DFT results

r2SCAN+rVV10 run on tetragonal InGaP₂ (100) [zincblende (110)]/hexagonal InGaO₃ (112̄0) stack finished: W_sep = 1.16 J m-2, minimum interfacial distance = 2.05 Å, interfacial dipole = 0.77 eV
r2SCAN+rVV10 run on I-42d ZnGeAs2(101) on P63/mmc WS2(0001) finished: W_sep = 0.21 J m-2, minimum interfacial distance = 2.98 Å, interfacial dipole = 0.03 eV
r2SCAN+rVV10 run on tetragonal Ba₂ZrO₄ (001)/hexagonal yttrium fluorosulfide (101̄0) stack finished: W_sep = 0.66 J m-2, minimum interfacial distance = 2.12 Å, interfacial dipole = -1.90 eV
r2SCAN+rVV10 run on pyrite-type palladium diarsenide (110)/fcc nickel (110) stack finished: W_sep = 3.31 J m-2, minimum interfacial distance = 2.27 Å, contact potential difference = 0.50 eV